DFT results

Calculations on CaMnP2Rh in No. 119 (-0.5% uniaxial strain along [100]) with DFT (PBEsol) yield a frequency of the lowest Γ-point optical mode (negative values denote imaginary frequencies) of 182.4 1/cm.
With DFT (r2SCAN), we obtain for Rh9TiV2 in No. 164 an average DOS within approximately ±0.4 eV of the Fermi level of 0.661 states/eV per atom.
Calculations on BaO7Te2Zn in No. 40 with DFT (r2SCAN) (remark: without LO-TO splitting) yield a highest Γ-point phonon frequency of 787 1/cm.
Calculations on Ag2F5OP in No. 44 with r2SCAN+D3(BJ) yield an effective mass of electrons of 0.58 m0.
Calculations on orthorhombic Ni3Ta with EAM (force field) yield a frequency of the lowest Γ-point optical mode (negative values denote imaginary frequencies) of 115.0 1/cm.
Calculations on SrGe2Br3Cl3 in Cm with hybrid DFT (HSE06) yield a direction-averaged hole mass mh (harmonic mean) of 1.208 m0.
Calculations on Cd6ZnSe3Te4 in R3m with DFT (r2SCAN) yield an effective mass of electrons of 0.09 m0.
Calculations on ordered Hg0.25Zn0.75S0.25Te0.75 in No. 156 with Stillinger-Weber (force field) yield a frequency of the lowest Γ-point optical mode (negative values denote imaginary frequencies) of 35.82 1/cm.
Calculations on YMnRuP2 in I-4m2 with DFT (r2SCAN) yield an average volume per atom of 15 A^3/atom.
With PET-MAD-S 1.6 (machine-learned potential), we obtain for SrZnOS in P63mc a bulk modulus B of 68 GPa.
With TASK, we obtain for Hg2MgSnTe4 in No. 82 an effective mass of electrons of 0.46 m0.
Calculations on Br6CaPt in No. 148 with vdW-DF-cx yield a calculated minimum direct band gap of 1.272 eV.